DFT results

ordered GeS0.5Se0.25Te0.25 [No. 6], Pm order with 67% unlike pairs | hybrid DFT (HSE06) (remark: doubtful: it includes the strain energy of another functional's geometry) | energy relative to the Pm ordering with 22% unlike pairs 8.289 meV atom⁻¹
ordered Sn0.25Si0.75O2 [No. 12], -3% uniaxial strain along [010], other dimensions held | HSE06@PBE | computed energy band gap 5.93 eV
BSc2N3 [No. 156] | DFT-PBE (remark: doubtful: it includes the strain energy of another functional's geometry) | ΔH_f -0.90 eV per atom
CdHgZn2S4 [Cm], -1% biaxial strain in the (100) plane | DFT-PBEsol | harmonic average of the effective mass of holes over crystal directions 0.271 m0 | E_strained − E_unstrained 1.724 meV atom⁻¹ | average in-plane normal stress (+ tensile, − compressive) -1.131 GPa
Mn3RuSn4 [No. 146], at 4 GPa | DFT-PBE (remark: doubtful) | spin polarization around the Fermi energy -37.79 %
AsAlN2 [No. 156] | DFT-PBEsol | average volume per atom 13.7 A^3/atom
pyrochlore Cd2Sb2O7, +3% uniaxial strain along [001] | DFT-PBEsol | computed energy band gap 0.40 eV
ordered In0.375Al0.625As [No. 8] | DFT (r2SCAN) (remark: doubtful: it includes the strain energy of another functional's geometry) | ΔH_f -0.53 eV per atom